compound  functional  remark  result
nitrogen adatom on a free-standing trigonal-prismatic (2H) MoTe2 monolayer  rev-vdW-DF2  -  ground-state charge for electron chemical potential at midgap 0.00 e
neighbouring Ge_B + V_N pair in unsupported monolayer h-BN  r²SCAN+rVV10  -  ground-state charge for electron chemical potential at midgap 0.00 e
free-standing pentagonal PdSe2 ML with F on one Se site  rev-vdW-DF2  -  ground-state charge for electron chemical potential at midgap 0.00 e
substitutional N on one S site with an adjacent S vacancy on the opposite side of free-standing monolayer 2H-WS2  rev-vdW-DF2  -  ground-state charge for electron chemical potential at midgap 0.00 e
hydrogen ad-atom on a free-standing InSe sheet one layer thick  rev-vdW-DF2  -  ground-state charge for electron chemical potential at midgap 1 e
substitutional N at the S site in a freestanding 2H-MoS2 monolayer under a tensile biaxial strain of 2%  rev-vdW-DF2  -  ground-state charge for electron chemical potential at midgap 0.00 e
C_Se point defect in suspended monolayer 2H-WSe2  dielectric-dependent range-separated hybrid r²SCAN  -  ground-state charge for electron chemical potential at midgap 0.00 e; maximum stable charge state 0.00 e; most negative stable charge state -1 e
2V_Se (adjacent, same sublayer) in free-standing monolayer 1T-PtSe2  r²SCAN+rVV10  -  ground-state charge for electron chemical potential at midgap 0.00 e
As on S's site in free-standing monolayer 1T-ZrS2  r²SCAN+rVV10  a further charge may be stable  ground-state charge for electron chemical potential at midgap -1 e
an adatom of N on free-standing monolayer 2H-MoSe2  rev-vdW-DF2  -  ground-state charge for electron chemical potential at midgap 0.00 e
Cl on Sb's site in free-standing monolayer antimonene (buckled honeycomb)  HSE  -  ground-state charge for electron chemical potential at midgap 0.00 e; maximum stable charge state 0.00 e; most negative stable charge state -1 e
freestanding 1T-ZrSe2 monolayer with one O adatom  rev-vdW-DF2  a lower state was found  ground-state charge for electron chemical potential at midgap -1 e
Se-site H in free-standing 1T-HfSe2 single layer  HSE  -  ground-state charge for electron chemical potential at midgap 1 e; maximum stable charge state 1 e; most negative stable charge state 0.00 e
Ge on Sn's site in free-standing monolayer 1T-SnS2  HSE  a further charge may be stable  ground-state charge for electron chemical potential at midgap 0.00 e; maximum stable charge state 2 e; most negative stable charge state 0.00 e